Ba3ZnTiWO9 (10-10) surface in #186, terminated by half a plane of Ba2Zn2 over O, from the bulk band edges by hybrid DFT (HSE06) => CBM depth below vacuum 1.11 eV
RbYS2 (10-11) surface in #166, terminated by half a plane of Rb over S, from the bulk band edges by hybrid DFT (HSE06) => CBM depth below vacuum 1.62 eV